amorphous In-Ga-Zn oxide (In:Ga:Zn = 4:1:1), Ga atom (bonded to 4 O; 3.73 Å from the defect) at an O vacancy (charge +2; the missing O was bonded to 2 In and 1 Ga; nearest metals In at 2.0 Å, Ga at 2.1 Å, In at 2.7 Å, Zn at 3.1 Å and Ga at 3.1 Å) | r2SCAN (remark: such values missed their lab check; a learned potential made the glass) | quadrupole coupling C_Q of ⁷¹Ga: -16.6 MHz | field-gradient asymmetry η: 0.34
amorphous indium gallium zinc oxide with an atomic ratio of In:Ga:Zn = 3:1:2, Ga atom (bonded to 5 O; 3.68 Å from the defect) at an O vacancy (charge +2; the missing O was bonded to 1 In, 2 Ga and 1 Zn; nearest metals Zn at 2.2 Å, Ga at 2.3 Å, Ga at 2.4 Å, In at 2.5 Å and Zn at 3.4 Å) | HSE06 on r²SCAN geometries (remark: such values missed their lab check; a learned potential made the glass) | quadrupole coupling C_Q of ⁷¹Ga: 15.0 MHz
In-Ga-O in the amorphous phase (In:Ga at. ratio 2:1), Ga atom (bonded to 4 O; to 5 O without the defect; 2.92 Å from the defect) at interstitial H (charge +1; as a hydroxyl; nearest metals In at 2.5 Å, In at 2.6 Å, In at 2.8 Å, Ga at 2.9 Å and In at 3.0 Å) | LAK on r²SCAN geometries (remark: such values missed their lab check; a learned potential made the glass; includes a lasting rearrangement of the glass) | quadrupole coupling C_Q of ⁷¹Ga: -17.5 MHz
amorphous indium gallium zinc oxide with an atomic ratio of In:Ga:Zn = 1:2:1, Ga atom (bonded to 5 O at 1.85 to 2.30 Å), pristine, quenched model 8 | r²SCAN with semicore states (remark: such values missed their lab check; a learned potential made the glass) | quadrupole coupling C_Q of ⁷¹Ga: 22.9 MHz
amorphous Ga-Zn oxide (Ga:Zn = 2:1), Ga atom (bonded to 5 O; to 4 O without the defect; 3.68 Å from the defect) at an O vacancy (charge +2; the missing O was bonded to 2 Ga and 1 Zn; nearest metals Ga at 1.9 Å, Ga at 2.1 Å, Zn at 2.5 Å, Ga at 3.4 Å and Ga at 3.5 Å) | r2SCAN (remark: such values missed their lab check; a learned potential made the glass; the sign means little, as η is near 1) | quadrupole coupling C_Q of ⁷¹Ga: 17.0 MHz | field-gradient asymmetry η: 0.99
amorphous In-Ga-Zn oxide (In:Ga:Zn = 1:4:1), Ga atom (bonded to 6 O at 1.88 to 2.04 Å), defect-free, quenched sample 3 | r²SCAN with semicore states (remark: such values missed their lab check; a learned potential made the glass; the sign means little, as η is near 1) | quadrupole coupling C_Q of ⁷¹Ga: -11.2 MHz
In-Ga-O in the amorphous phase (In:Ga at. ratio 1:5), Ga atom (bonded to 4 O; 2.86 Å from the defect) at interstitial H (charge +1; as a hydroxyl; nearest metals Ga at 2.3 Å, In at 2.4 Å, Ga at 2.5 Å, In at 2.7 Å and Ga at 2.8 Å) | r2SCAN (remark: such values missed their lab check; a learned potential made the glass) | quadrupole coupling C_Q of ⁷¹Ga: -16.5 MHz | field-gradient asymmetry η: 0.22
Ga-Zn-O in the amorphous phase (Ga:Zn at. ratio 1:1), Ga atom (bonded to 4 O; 2.86 Å from the defect) at an O vacancy holding two H (charge 0; as two H on metals; the missing O was bonded to 2 Ga and 1 Zn; nearest metals Ga at 1.7 Å, Ga at 2.9 Å, Ga at 3.1 Å, Zn at 3.6 Å and Ga at 3.7 Å) | LAK on r²SCAN geometries (remark: such values missed their lab check; a learned potential made the glass; includes a lasting rearrangement of the glass) | quadrupole coupling C_Q of ⁷¹Ga: 19.4 MHz
Ga-Zn-O in the amorphous phase (Ga:Zn at. ratio 5:1), Ga atom (neighbours O at 1.83, 1.86, 1.90 and 1.93 Å; nearest metal Ga at 2.95 Å; 3.47 Å from the defect) at interstitial H (charge +1; as a hydroxyl; nearest metals Ga at 2.4 Å, Ga at 2.5 Å, Ga at 2.9 Å, Ga at 3.1 Å and Zn at 3.3 Å) | LAK on r²SCAN geometries (remark: such values missed their lab check; a learned potential made the glass) | quadrupole coupling C_Q of ⁷¹Ga: -32.0 MHz | field-gradient asymmetry η: 0.86
amorphous indium gallium zinc oxide with an atomic ratio of In:Ga:Zn = 3:2:1, Ga atom (bonded to 4 O; 2.36 Å from the defect) at an O vacancy (charge +2; the missing O was bonded to 1 In and 2 Ga; nearest metals In at 2.3 Å, Ga at 2.3 Å, Ga at 2.4 Å, In at 2.9 Å and In at 3.4 Å) | HSE06 on r²SCAN geometries (remark: such values missed their lab check; a learned potential made the glass; includes a lasting rearrangement of the glass) | quadrupole coupling C_Q of ⁷¹Ga: -28.2 MHz
In-Ga-O in the amorphous phase (In:Ga at. ratio 1:2), Ga atom (bonded to 4 O; 2.87 Å from the defect) at interstitial H (charge -1; as a hydroxyl; nearest metals Ga at 2.4 Å, In at 2.8 Å, Ga at 2.9 Å, Ga at 3.1 Å and Ga at 3.4 Å) | LAK on r²SCAN geometries (remark: such values missed their lab check; a learned potential made the glass; metals trap two of the electrons, and in HSE06 such forms are almost never as stable as charge +1) | quadrupole coupling C_Q of ⁷¹Ga: -21.4 MHz
amorphous InGaZnO4 (cooled at 3 K/ps), Ga atom (bonded to 4 O at 1.82 to 1.88 Å) (the higher in coupling of 2 such), defect-free, quenched sample 6 | r²SCAN with semicore states (remark: such values missed their lab check; a learned potential made the glass) | quadrupole coupling C_Q of ⁷¹Ga: 24.8 MHz
amorphous In-Ga-Zn oxide (In:Ga:Zn = 2:3:1), Ga atom (bonded to 4 O; to 5 O without the defect; 3.54 Å from the defect) at interstitial H (charge -1; as a hydroxyl; nearest metals Ga at 2.4 Å, Ga at 2.5 Å, In at 2.6 Å, Ga at 2.7 Å and In at 2.9 Å) | LAK on r²SCAN geometries (remark: such values missed their lab check; a learned potential made the glass; it may ionize in a larger cell; metals trap two of the electrons, and in HSE06 such forms are almost never as stable as charge +1; the sign means little, as η is near 1) | quadrupole coupling C_Q of ⁷¹Ga: 17.9 MHz
Ga₂O₃ in the amorphous state, Ga atom (bonded to 4 O; 3.38 Å from the defect) at interstitial H (charge -1; as a hydroxyl; nearest metals Ga at 2.3 Å, Ga at 2.3 Å, Ga at 2.4 Å, Ga at 2.5 Å and Ga at 2.9 Å) | HSE06 on r²SCAN geometries (remark: such values missed their lab check; a learned potential made the glass; metals trap two of the electrons; includes a lasting rearrangement of the glass) | quadrupole coupling C_Q of ⁷¹Ga: -17.8 MHz
Ga-Zn-O in the amorphous phase (Ga:Zn at. ratio 1:2), Ga atom (bonded to 4 O at 1.82 to 1.89 Å), pristine, quenched model 3 | r²SCAN with semicore states (remark: such values missed their lab check; a learned potential made the glass) | quadrupole coupling C_Q of ⁷¹Ga: -21.8 MHz
In-Ga-O in the amorphous phase (In:Ga at. ratio 1:1), Ga atom (bonded to 6 O; 3.72 Å from the defect) at an O vacancy with one H 3.3 Å away (charge -1; as H on metal; the missing O was bonded to 1 In and 2 Ga; the metals nearest to the vacant site are In at 1.5 Å, Ga at 1.7 Å, Ga at 2.7 Å, Ga at 3.5 Å and In at 3.7 Å) | LAK on r²SCAN geometries (remark: such values missed their lab check; a learned potential made the glass; metals trap two of the electrons, and in HSE06 such forms are almost never as stable as charge +1) | quadrupole coupling C_Q of ⁷¹Ga: -17.5 MHz
amorphous indium gallium zinc oxide with an atomic ratio of In:Ga:Zn = 5:1:3, Ga atom (bonded to 4 O; 3.52 Å from the defect) at an O vacancy holding one H (charge -1; as H on metal; the missing O was bonded to 2 In and 2 Zn; nearest metals Zn at 1.7 Å, Zn at 2.0 Å, In at 2.3 Å, In at 2.4 Å and Ga at 3.5 Å) | r2SCAN (remark: such values missed their lab check; a learned potential made the glass; it may ionize in a larger cell; metals trap two of the electrons, and in HSE06 such forms are almost never as stable as charge +1) | quadrupole coupling C_Q of ⁷¹Ga: 22.5 MHz | field-gradient asymmetry η: 0.59
amorphous In-Ga-Zn oxide (In:Ga:Zn = 1:3:6), Ga atom (bonded to 5 O; 2.77 Å from the defect) at interstitial H (charge -1; as a hydroxyl; nearest metals Ga at 2.5 Å, Zn at 2.7 Å, Ga at 2.8 Å, Zn at 2.9 Å and In at 2.9 Å) | HSE06 on r²SCAN geometries (remark: such values missed their lab check; a learned potential made the glass; metals trap two of the electrons, and in HSE06 such forms are almost never as stable as charge +1; includes a lasting rearrangement of the glass) | quadrupole coupling C_Q of ⁷¹Ga: 24.9 MHz
Ga-Zn-O in the amorphous phase (Ga:Zn at. ratio 1:5), Ga atom (bonded to 5 O; 3.37 Å from the defect) at interstitial H (charge -1; as H on metal; nearest metals Zn at 1.6 Å, Ga at 1.7 Å, Ga at 3.1 Å, Zn at 3.2 Å and Zn at 3.4 Å) | r2SCAN (remark: such values missed their lab check; a learned potential made the glass; usually not the lowest form at this charge) | quadrupole coupling C_Q of ⁷¹Ga: -14.1 MHz | field-gradient asymmetry η: 0.81
amorphous indium gallium zinc oxide with an atomic ratio of In:Ga:Zn = 1:1:2, Ga atom (bonded to 4 O; 3.63 Å from the defect) at an O vacancy (charge +2; the missing O was bonded to 4 Zn; nearest metals Zn at 2.2 Å, Zn at 2.5 Å, Zn at 2.6 Å, Ga at 3.3 Å and Ga at 3.6 Å) | HSE06 on r²SCAN geometries (remark: such values missed their lab check; a learned potential made the glass) | quadrupole coupling C_Q of ⁷¹Ga: 8.8 MHz
amorphous indium gallium zinc oxide with an atomic ratio of In:Ga:Zn = 1:3:2, Ga atom (bonded to 4 O; 3.69 Å from the defect) at interstitial H (charge -1; as H on metal; nearest metals Ga at 1.6 Å, Zn at 1.8 Å, Ga at 3.1 Å, In at 3.2 Å and Ga at 3.3 Å) | LAK on r²SCAN geometries (remark: such values missed their lab check; a learned potential made the glass; usually not the lowest form at this charge) | quadrupole coupling C_Q of ⁷¹Ga: 14.6 MHz
amorphous indium gallium zinc oxide with an atomic ratio of In:Ga:Zn = 2:1:3, Ga atom (bonded to 4 O at 1.79 to 1.88 Å), pristine, quenched model 4 | LAK on r²SCAN geometries (remark: such values missed their lab check; a learned potential made the glass) | quadrupole coupling C_Q of ⁷¹Ga: -13.4 MHz
In-Ga-O in the amorphous phase (In:Ga at. ratio 3:1), Ga atom (bonded to 5 O; 3.98 Å from the defect) at an O vacancy holding one H (charge +1; as H on metal; the missing O was bonded to 3 In and 1 Ga; nearest metals In at 2.1 Å, In at 2.1 Å, Ga at 2.4 Å, In at 2.6 Å and In at 3.6 Å) | HSE06 on r²SCAN geometries (remark: such values missed their lab check; a learned potential made the glass; the sign means little, as η is near 1) | quadrupole coupling C_Q of ⁷¹Ga: 14.0 MHz